Computed values

| crystal | space group | functional | result |
|---|---|---|---|
| Pt2Cu | I4/mmm, no. 139 | LDA+SOC | density of states within about 0.2 eV of the Fermi level 0.971 states/eV per atom; mean Fermi velocity 3.623 10⁵ m/s |
| Hg2SiS4 | I-42m, no. 121 | r2SCAN | hole mass (harmonic mean over directions) 0.738 m_e |
| Np2NSb | R-3m, no. 166 | PBEsol+SOC | density of states within about 0.2 eV of the Fermi level 2.038 states/eV per atom; largest spin moment on one atom 2.906 μB; largest orbital moment on one atom, in size 2.432 μB |
| Ti5Pd | P2/m, no. 10 | PET-OMAD-S (machine-learned potential) | volume 16 Å³/atom |